ωB97M(2) with measured sublimation enthalpies run on reaction Rh(C2H4)2(acac)(g) + 16 H2O(g) → Rh(s) + 9 CO2(g) + 47/2 H2(g), acac: acetylacetonate (remark: the same calculation in ωB97M-V missed its lab check) finished: ΔH(298 K) of reaction = 6.09 eV
ωB97M-V with measured sublimation enthalpies run on reaction Ir(hfac)(CO)2(g) + 3 O3(g) + 9/2 H2(g) → Ir(s) + CF3CHO(g) + CO2(g) + 3 CO(g) + 3 O2(g) + CH4(g) + H2O(g) + 3 HF(g), hfac: hexafluoroacetylacetonate (remark: this method missed its lab check) finished: ΔH(298 K) of reaction = -13.35 eV
ωB97M(2) with measured sublimation enthalpies run on reaction Ni(tmeda)Cl2(g) + 1/2 Si2H6(g) → Ni(s) + tmeda(g) + SiCl2(g) + 3/2 H2(g), tmeda: tetramethylethylenediamine (remark: the same calculation in ωB97M-V missed its lab check) finished: ΔH(298 K) of reaction = 1.32 eV
ωB97M-V with measured sublimation enthalpies run on reaction Ru(CH2CHCHCH2)(PhEt)(g) + 9 H2(g) → Ru(s) + 7/2 C2H4(g) + 5 CH4(g), PhEt: ethylbenzene (remark: this method missed its lab check) finished: ΔH(298 K) of reaction = -4.80 eV
ωB97M-V with measured sublimation enthalpies run on reaction 2 WOF4(g) + 3/4 Si2H6(g) → W(s) + WO2F2(g) + 3/2 SiF4(g) + 9/4 H2(g) (remark: this method missed its lab check) finished: ΔH(298 K) of reaction = -5.64 eV
CCSD(T) with measured sublimation enthalpies and rev-vdW-DF2's formation energy of the solid run on reaction Sc(Me-amd)Cp2(g) + 1/2 Si2Cl6(g) → ScSi(s) + 2 CpH(g) + 2 C2H2(g) + N2(g) + 3 HCl(g), Me-amd: N,N'-dimethylacetamidinate finished: ΔH(298 K) of reaction = 9.50 eV
CCSD(T) with measured sublimation enthalpies and rev-vdW-DF2's formation energy of the solid run on the reaction TiI4(g) + 10 SiH2I2(g) → TiSi2(s) + 8 SiHI3(g) + 6 H2(g) finished: ΔH(298 K) of reaction = -0.82 eV
ωB97M-V with measured sublimation enthalpies run on reaction Co(acac)2(g) + 8 O2(g) → Co(s) + 10 CO2(g) + 7 H2(g), acac: acetylacetonate (remark: this method missed its lab check) finished: ΔH(298 K) of reaction = -31.86 eV
ωB97M(2) with measured sublimation enthalpies run on reaction Cu(hfac)(cod)(g) + 5/2 H2(g) + 4 O2(g) → Cu(s) + cod(g) + 5 CO2(g) + 6 HF(g), cod: 1,5-cyclooctadiene, hfac: hexafluoroacetylacetonate (remark: the same calculation in ωB97M-V missed its lab check) finished: ΔH(298 K) of reaction = -19.93 eV
CCSD(T) with measured sublimation enthalpies run on reaction Mo((CH3)3CN)2Cl2(g) + chd(g) → Mo(s) + C6H6(g) + 2 CH3C(CH2)CH3(g) + H2(g) + N2(g) + 2 HCl(g), chd: 1,3-cyclohexadiene finished: ΔH(298 K) of reaction = 1.23 eV
ωB97M(2) with measured sublimation enthalpies and rev-vdW-DF2's formation energy of the solid run on reaction 5 MoH2Cp2(g) + 3 SiH4(g) → Mo5Si3(s) + 10 CpH(g) + 6 H2(g) (remark: the same calculation in ωB97M-V missed its lab check) finished: ΔH(298 K) of reaction = -2.23 eV
ωB97M-V with measured sublimation enthalpies and rev-vdW-DF2's formation energy of the solid run on MoCl4 + 10/3 SiH3N(CH3)2 → MoSi2 + 4/3 SiCl3N(CH3)2 + 2 CH3NCH2 + 6 H2, with MoSi2 solid and all other species gaseous (remark: this method missed its lab check) finished: ΔH(298 K) of reaction = -3.15 eV
CCSD(T) with measured sublimation enthalpies and rev-vdW-DF2's formation energy of the solid run on the reaction 2 Ni(CH2CHCH2)Cp(g) + 6 Al(CH3)2Cl(g) → Ni2Al3(s) + 3 Al(CH3)Cl2(g) + 7 C2H2(g) + 11 CH3(g) finished: ΔH(298 K) of reaction = 28.10 eV